DFT results

zinc-blende GeSi [F-43m], Ga on Si's site / DD-RSH-CAM (remark: may be too deep; this method missed its lab check) / transition level above valence band (0/-1): 0.21 eV / transition level below conduction band (0/-1): 0.79 eV
magnesium monoxide, interstitial O, charge-state-specific ground-state geometry / r2SCAN (remark: not checked against measurements) / transition level above valence band (0/-2): 4.14 eV / pressure coefficient of the transition level's height above the valence band (0/-2): 46 meV/GPa / pressure coefficient of the transition level's depth below the conduction band (0/-2): 15 meV/GPa
zinc monoselenide, B interstitial / DD-RSH-CAM (remark: a lower state may be missing; this method missed its lab check) / transition level above valence band (+3/+1): 1.18 eV / transition level below conduction band (+3/+1): 1.90 eV / transition level above valence band (+1/0): 2.37 eV / transition level below conduction band (+1/0): 0.71 eV / transition level above valence band (0/-1): 2.64 eV / transition level below conduction band (0/-1): 0.45 eV
elemental silicon, pair made of the F interstitial and a substitutional Sb atom, charge-state-specific ground-state geometry / HSE06 (remark: the pair may not be bound) / transition level above valence band (+2/0): 0.20 eV / pressure coefficient of the transition level's height above the valence band (+2/0): -21 meV/GPa / pressure coefficient of the transition level's depth below the conduction band (+2/0): 3 meV/GPa
germanium, substitutional Pd atom / r²SCAN with HSE06 band edges (remark: an unsure finite-size correction; spin-orbit coupling matters here, and is left out; less sure for a partly filled d or f shell; a charge may not be stable; this method missed its lab check) / transition level above valence band (-1/-2): 0.76 eV / transition level below conduction band (-1/-2): 0.00 eV
ordered Hf₀.₅Zr₀.₅O₂ [Cmmm, No. 65], As at the Hf position / G₀W₀@r²SCAN + r²SCAN relaxation energies (remark: the host's gap may be too narrow; not converged with the cell's size; not checked against measurements) / transition level above valence band (+1/-1): 2.84 eV
interstitial metal atom, Mo, in a-SiN:H with hydrogen concentration of 20 at.%, average of the lowest-energy sites of the cells / DD-PBE0 on r²SCAN geometries (remark: not checked against measurements; the glass is a bond-switching model; the guest binds to a flaw of the glass in some cells; charge or spin leaves the guest in some cells) / transition level above valence band (+4/+3): 0.46 eV
3R-MoS2 [R3m], In on Mo's site / G₀W₀@r²SCAN + r²SCAN+rVV10 relaxation energies (remark: a charge may not be stable; not converged with the cell's size; not checked against measurements) / transition level above valence band (-2/-3): 1.44 eV
4H-SiC [P63mc], Ag on Si's site, on the hexagonal site of Si, net spin 2 μB at charge -1 and 1 μB at charge -2 / r2SCAN (remark: the spin is unsure; this method missed its lab check) / transition level above valence band (-1/-2): 1.70 eV / transition level below conduction band (-1/-2): 0.90 eV
Fe adatom on free-standing monolayer phosphorene / dielectric-dependent range-separated hybrid r²SCAN (remark: depends on the cell's size; the same atoms are lower as another defect; such values missed their lab check) / transition level above valence band (0/-1): 1.90 eV / transition level below conduction band (0/-1): 0.25 eV / transition level relative to the vacuum level (0/-1): -3.86 eV
monoclinic diarsenic triselenide, W interstitial / DD-RSH-CAM (remark: a lower state may be missing; spin-orbit coupling matters here, and is left out; less sure for a partly filled d or f shell; this method missed its lab check) / transition level above valence band (+1/0): 1.03 eV / transition level below conduction band (+1/0): 1.16 eV / transition level above valence band (0/-2): 1.65 eV / transition level below conduction band (0/-2): 0.54 eV
monoclinic hafnium(IV) oxide [P2₁/c, No. 14], interstitial Hf, total magnetic moment 0 μB for q = +4 and 1 μB for q = +3 / HSE06 (remark: an unsure charge correction) / transition level above valence band (+4/+3): 3.26 eV / transition level below conduction band (+4/+3): 2.46 eV
ferroelectric orthorhombic zirconium(IV) oxide, Si at the O position, site 4a, local environment Zr: 3, O: 1, mean bond length at the site 2.23 Å / HSE06 (remark: the host's gap may be too narrow) / transition level above valence band (+4/+2): 3.50 eV / transition level below conduction band (+4/+2): 2.03 eV / transition level above valence band (+2/0): 3.96 eV / transition level below conduction band (+2/0): 1.57 eV / transition level above valence band (0/-2): 4.54 eV / transition level below conduction band (0/-2): 0.98 eV
N_Te–V_Te complex with the vacancy across the layer in free-standing monolayer 2H-MoTe₂ / dielectric-dependent range-separated hybrid r²SCAN (remark: the defect holds the carrier little better than the perfect sheet does; such values missed their lab check) / transition level above valence band (-1/-2): 2.16 eV / transition level below conduction band (-1/-2): -0.26 eV / transition level relative to the vacuum level (-1/-2): -3.24 eV
indium gallium zinc oxide [P2/m, No. 10], W at the In position, ordered cation arrangement, at the In site with 6 O nearest neighbours, mean distance 2.19 Å, net magnetization 1 μB in charge state +2 and 2 μB in charge state +1 / HISS (remark: this method missed its lab check) / transition level above valence band (+2/+1): 3.03 eV / transition level below conduction band (+2/+1): 1.01 eV
trigonal yttrium oxide fluoride, Zr at the Y position / DD-RSH-CAM (remark: less sure for a partly filled d or f shell; the carriers may be the host's own; a charge may not be stable; the host's gap may be too wide; this method missed its lab check) / transition level above valence band (0/-1): 7.32 eV / transition level below conduction band (0/-1): 1.20 eV
an extra Cu atom in amorphous TiO2, mean over cells' lowest sites / r2SCAN (remark: not checked against measurements; a learned potential made the glass) / transition level above valence band (+2/+1): 1.86 eV
zinc-blende GaSb [F-43m], P on Ga's site / r²SCAN+rVV10 with HSE06 band edges (remark: an unsure finite-size correction; spin-orbit coupling matters here, and is left out) / transition level above valence band (+1/0): 0.51 eV / transition level below conduction band (+1/0): 0.37 eV
alpha-quartz silicon(IV) oxide [P3₂21, No. 154], H interstitial, charge-state-specific ground-state geometry / HSE06 (remark: not checked against measurements) / transition level above valence band (+1/-1): 5.06 eV
gallium monophosphide, Al interstitial / HSE06 (remark: a lower state may be missing; the guest may have taken a host atom's site; this method missed its lab check) / transition level above valence band (+3/+1): 0.64 eV / transition level below conduction band (+3/+1): 1.62 eV
intralayer Se interstitial in freestanding monolayer 2H-WSe₂ under 2% biaxial compressive strain / r²SCAN+rVV10 with spin–orbit coupling (remark: the same atoms are lower as another defect; such values missed their lab check) / transition level above valence band (0/-1): 1.69 eV / transition level below conduction band (0/-1): -0.27 eV / transition level relative to the vacuum level (0/-1): -3.33 eV / transition level above valence band (-1/-2): 1.95 eV / transition level below conduction band (-1/-2): -0.52 eV / transition level relative to the vacuum level (-1/-2): -3.08 eV
cubic yttrium sesquioxide [Ia3̄, No. 206], Na at the Y position, at the 8a Wyckoff position with 6 O nearest neighbours, average distance 2.28 Å / DD-RSH-CAM (remark: the host's gap may be too wide) / transition level above valence band (-1/-2): 2.46 eV / transition level below conduction band (-1/-2): 4.62 eV
Br_ad on free-standing ML h-BN / r²SCAN+rVV10 (remark: such values missed their lab check) / transition level above valence band (+1/0): -0.93 eV / transition level relative to the vacuum level (+1/0): -6.97 eV / transition level above valence band (0/-1): 2.05 eV / transition level relative to the vacuum level (0/-1): -3.99 eV
interstitial O in amorphous In-Ga-Zn-O with an In:Ga:Zn atomic ratio of 1:3:2, averaged over sites / HSE06 (remark: a learned potential made the glass; not checked against measurements, and a related check on crystals missed) / transition level above valence band (0/-2): 1.54 eV